Compound & Symmetry & Case & Theory & Result \\
\hline
Mg$_4$AgAu$_3$ & Im$\bar{3}$m, no. 229 & - & SevenNet-l3i5 (machine-learned potential) & ΔH$_f$ -0.52 eV atom⁻¹ \\
Sc$_4$InAl$_2$N$_7$ & R3m, no. 160 & O atom occupying a N lattice site (ON) (site 6 of 7), 14.3% O & revPBE & calculated E$_{gap}$ (HOMO-LUMO) 0.000 eV \\
zinc-blende ZnS & F-43m & (110) surface, 3.8 Å film & PET-MAD-S 1.6 (machine-learned potential) & E$_{surf}$ 0.46 J/m^2 \\
low kalsilite (KAlSiO$_4$) & - & Fe atom occupying a Si lattice site (FeSi), 1 in 6 & DFT (PBEsol) & energy of substitution 6.84 eV \\